crystal	space group	system	functional	result
MnCo5	P4/mmm	(110) surface, 6.9 Å film	HSE03	net moment 2.23 μB per atom
PtBiS (platinum bismuth sulfide)	P2$_{1}$3	(001)-oriented surface, d$_{slab}$ = 6.3 Å	MS-B86bl	ionization potential 4.46 eV